The (111) face of L12 NbZn3 was studied in RPBE, where its adsorption energy of N2 by RPBE equals -0.76 eV.